Simulation summary

| Compound | Symmetry | Case | Theory | Remark | Formation enthalpy [eV/atom] |
|---|---|---|---|---|---|
| CuIn5S4Se4 | P-42m, tetragonal | - | OFR2 | - | -0.61 |
| Ba4CuAgO8 | Cmmm | - | PBEsol | - | -1.79 |
| PbMgSeTe | P2/m | - | PBEsol | - | -0.69 |
| 9R-BaGeO3 | - | - | TPSS | doubtful: it includes the strain energy of another functional's geometry | -2.30 |
| Sr2Pt3LiSb4 | P-4m2, tetragonal | - | PET-OMat-S (machine-learned potential) | - | -0.80 |
| Ta2MoRu8Ni | P3m1 | - | PBEsol | - | 0.10 |
| Mn5In2Al | I4/mmm, tetragonal | - | r2SCAN | doubtful: it relaxed to a cell whose proportions differ from the given one's by over 8% | -0.03 |
| Mg2Pb5S5Se2 | R3m | - | PBEsol | - | -0.75 |
| OsTeSe | P2/m, monoclinic | - | LAK | doubtful: it includes the strain energy of another functional's geometry | -0.07 |
| Y2InGa2Sb5 | I4mm | - | LAK | doubtful: it includes the strain energy of another functional's geometry | -0.31 |
| Ga2AlN3 | Cm, monoclinic | Cm-ordered, unlike-pair fraction 44% | LDA | - | -1.13 |
| MnRhP | P-62m, hexagonal | - | HSE06 | - | -0.83 |
| CdPb4Se5 | I4/mmm, tetragonal | - | HSE06 | - | -0.59 |
| FeSi-type ZrSb | - | - | HSE06 | - | -0.87 |
| Au7Li | I4/mmm | - | r2SCAN | - | -0.18 |
| BaSr2CaSb2O | I4mm, tetragonal | - | LDA | doubtful: it includes the strain energy of another functional's geometry | -1.68 |
| Ru3Ge | Pm-3m | - | rVV10 | doubtful | 0.27 |
| Mn2Fe2Co3 | Cm, monoclinic | - | MACE-MPA-0 (machine-learned potential) | - | 0.08 |
| Pt5CuAl4 | P4/mmm, tetragonal | - | LDA | doubtful: it includes the strain energy of another functional's geometry | -0.85 |
| Zn8Ge | I4/mmm, tetragonal | - | r²SCAN+rVV10 | - | 0.10 |
| Hf2FeSi | Amm2, orthorhombic | - | PBEsol | - | -0.61 |
| Y2Ag2MgGa2 | P-1, triclinic | ordered P-1 structure | r2SCAN | - | -0.40 |
| LiTcO4 | Cmcm, orthorhombic | - | LDA | doubtful: it includes the strain energy of another functional's geometry | -1.87 |
| In3Ga2NSb4 | Imm2 | - | r2SCAN | - | 0.00 |
| In3AlN3Sb | P3m1 | - | PBEsol | - | -0.23 |
| InSbSTe2 | Cm, monoclinic | - | vdW-DF-C09 | - | -0.06 |
| Au2C3S3 | P-1 | - | PBEsol | - | 0.12 |
| CeSeF | P4/nmm, tetragonal | - | PBEsol | - | -2.77 |
| Rh4Pt3 | Imm2, orthorhombic | - | PET-OMat-S (machine-learned potential) | - | -0.02 |
| Sr3Mg2Ag2Bi4 | P-3m1 | - | PBEsol | - | -0.62 |
| KCu2AsO4 | I222, orthorhombic | - | MACE-MPA-0 (machine-learned potential) | - | -1.17 |
| VPtSe4 | C2/m, monoclinic | - | PBEsol | doubtful: it includes the strain energy of another functional's geometry | -0.45 |